Within DFT-PBEsol, the (010) surface of IrCo (space group Pnma) (8.4 Å film) is found to have a γ_surf of 2.56 J/m2. Within r2SCAN+D4, Ga_Al (next to 3 P and 1 Si) in trigonal AlSiP (space group #156) (1 out of 18) is found to have a substitution energy of 0.27 eV. Within DFT-PBEsol, the (010) monoclinic NaSO2Br surface (space group #11) (film thickness 11.0 Å) is found to have an electron affinity χ of 4.66 eV. N_O (site 3 of 4) in triclinic CuRb4Si2O7 (space group #2) (1 out of 14) was studied in SevenNet-0+D3(BJ) (machine-learned potential), where its substitution energy equals 5.33 eV. Ti_Zr in rhombohedral ZrLa2SrO6 (space group #146) (1 out of 4) was studied in MS1 (remark: doubtful: it includes the strain energy of another functional's geometry), where its substitution energy equals 1.22 eV. the (100) tetragonal AlTaY surface (space group #129) (film thickness 8.1 Å) was studied in DFT-PBEsol, where its γ_surf equals 1.71 J/m2. the (110) monoclinic HgCsBrI2 surface (space group #11) (film thickness 10.2 Å) was studied in DFT-HSE06, where its average nearest-neighbour interatomic distance equals 2.880 Å, its film thickness measured between the outermost atomic centers equals 8.735 Å and its closest atom–atom distance equals 2.582 Å. the (100) monoclinic NiBa2B2O6 surface (space group #12) (film thickness 12.3 Å) was studied in SevenNet-l3i5 (machine-learned potential), where its γ_surf equals 0.59 J/m2. Within DFT-PBEsol, tetragonal Sn3Ge2Si (space group #119) is found to have a C44 of 39.75 GPa, a Poisson's ratio ν_H in the Hill approximation of 0.257, an empirical Vickers hardness estimate of 4.812 GPa, a longitudinal acoustic velocity (polycrystalline average) of 4.319 km/s, an aggregate shear-wave velocity V_S of 2.469 km/s and a Debye temperature (elastic) of 268.9 K. Mg_In in orthorhombic Ga3In2As4Sb (space group #22) (1 out of 6) was studied in DFT-r2SCAN, where its substitution energy equals -0.27 eV. Within DFT-HSE06, neutral Ge_S (site 1 of 2) in monoclinic La4GeAsS2 (space group #10) (supercell size: 32 atoms, reference: pure elements) (remark: doubtful: it includes the strain energy of another functional's geometry) is found to have a ΔE_f of 3.16 eV. Within vdW-DF2, the (010) orthorhombic Al6CuCo5 surface (space group #65) (film thickness 12.1 Å) is found to have a workfunction of 4.87 eV. Within SCAN+rVV10, tetragonal GaAlRh2Li4 (space group #115) (remark: doubtful) is found to have an imaginary part of the refractive index at 589 nm of 3.859 and a refractive index at 193 nm of 1.155. Within DFT-HSE06, I substituting for Cl in Rb2MnCl6 (space group Fm-3m) (1 in 24) is found to have a calculated maximum gap around the Fermi energy of 1.270 eV, a calculated energy separation between the highest filled and lowest empty states of 1.270 eV, a net spin magnetic moment per cell of 12 μ_B and a largest single-site spin moment (m_max) of 3.445 μ_B. the (11-20) rhombohedral Ga2NiBa surface (space group #166) (film thickness 8.3 Å) was studied in r2SCAN+SOC (remark: doubtful), where its DOS near E_F (about ±0.2 eV) equals 0.909 states/eV per atom. Within HSEsol, the (110) surface of Au5Zn2Ga2 (space group C2/m) (7.8 Å film) is found to have a DOS near E_F (about ±0.2 eV) of 0.277 states/eV per atom.